{"compound": "Fm-3m NaCl(100) on P4mm BaTiO3(100)", "method": "r²SCAN+rVV10 with HSE06 band edges", "VBO (NaCl relative to BaTiO3) [eV]": -0.190, "CBO (NaCl relative to BaTiO3) [eV]": 3.21}
{"compound": "cadmium sulfide (110) [F-43m] grown on potassium sulfate (100) [Pnma], coincidence cell 2", "method": "r²SCAN+rVV10", "work of separation W_sep [J/m^2]": 0.364, "shortest nearest-neighbor distance across the interface [Å]": 2.23, "interface dipole (ID) [eV]": 1.44}
{"compound": "P4/mmm BaNb4O6(001) on R-3 CaPdF6(11-20)", "method": "r²SCAN+rVV10", "remark": "this method failed a lab check: work of separation", "work of separation W_sep [J/m^2]": 3.82}
{"compound": "C16 Zr2Fe", "method": "r²SCAN", "ΔEf [eV atom⁻¹]": 0.01}
{"compound": "zirconia (111) [P2_1/c]/germanium nitride (10-10) [P31c] interface", "method": "r²SCAN+rVV10 with HSE06 band edges", "VBO (ZrO2 relative to Ge3N4) [eV]": -1.94, "CBO (ZrO2 relative to Ge3N4) [eV]": -0.558}
{"compound": "molybdenum disulfide (0001) [P6_3/mmc]/strontium disulfide (112) [I4/mcm] interface", "method": "r²SCAN+rVV10 with HSE06 band edges", "VBO (MoS2 relative to SrS2) [eV]": -0.703, "CBO (MoS2 relative to SrS2) [eV]": -1.63}
{"compound": "Zr4Zn2In5", "space_group": "P2/m, No. 10", "method": "r²SCAN", "total magnetic moment per atom [μB/atom]": 0.00}
{"compound": "β-(In0.25Ga0.75)2O3/β-(Al0.125Ga0.875)2O3 heterojunction, strained to β-In0.25Ga1.75O3 (010)", "method": "a dielectric-dependent hybrid with spin–orbit coupling", "remark": "this method failed a lab check: barrier for holes", "VBO (β-(In0.25Ga0.75)2O3 relative to β-(Al0.125Ga0.875)2O3) [eV]": -0.0315}
{"compound": "dinickel silicide (001) [Pnma] grown on MgB9N (10-11) [R-3m]", "method": "r²SCAN+rVV10", "shortest nearest-neighbor distance across the interface [Å]": 1.85, "interface dipole (ID) [eV]": 0.379}
{"compound": "CoGa (110) [Pm-3m] grown on niobium iron antimonide (110) [F-43m]", "method": "r²SCAN+rVV10", "remark": "this method failed a lab check: work of separation", "work of separation W_sep [J/m^2]": 4.06}
{"compound": "F-43m CdTe(100) on P21/c TaON(11-1)", "method": "r²SCAN+rVV10 with HSE06 band edges", "VBO (CdTe relative to TaON) [eV]": 2.38, "CBO (CdTe relative to TaON) [eV]": 0.592}
{"compound": "vertical bismuth oxychloride/hafnium disulfide heterostructure of monolayers", "method": "r²SCAN+rVV10 with HSE06 band edges", "CBO (BiOCl relative to HfS2) [eV]": 0.212}
{"compound": "YMg (100) [Pm-3m] on AgLaOS (001) [P4/nmm], coincidence cell 2", "method": "r²SCAN+rVV10 with HSE06 band edges", "remark": "this method failed a lab check: a barrier's change between two metals on one substrate", "ΦBn [eV]": 0.321, "ΦBp [eV]": 2.07}
{"compound": "Pm-3m Mg3NF3(100) on I4/mmm Ca4Bi2O(001)", "method": "r²SCAN+rVV10", "work of separation W_sep [J/m^2]": 0.612, "shortest nearest-neighbor distance across the interface [Å]": 2.40, "interface dipole (ID) [eV]": -1.48}
{"compound": "corundum-structured alumina (0001)–copper (111) interface", "method": "r²SCAN+rVV10 with HSE06 band edges", "ΦBn [eV]": 5.09, "experiment": "Cu on Al2O3 (amorphous): Schottky barrier for electrons 3.6 eV (ALD film on (100) Si, not crystallized, internal photoemission)"}
{"compound": "cobalt (110) [Fm-3m] grown on pentaniobium trisilicide (110) [I4/mcm]", "method": "r²SCAN+rVV10", "work of separation W_sep [J/m^2]": 4.49, "shortest nearest-neighbor distance across the interface [Å]": 2.38, "work function of Co minus that of Nb5Si3 [eV]": 0.456}